First-principles data

| formula | symmetry | theory | electron effective mass m* [m_0] |
|---|---|---|---|
| Bi2Li4Sr | R-3m | GGA-PBEsol | 0.32 |